[PET-OMat-S (machine-learned potential)] Bi2Ge2S5 [Cm, no. 8]: volume per atom = 25.9 Å³/atom
[PBEsol] Al3As5Ga2InP [Cm, no. 8]: calculated bandgap energy = 0.78 eV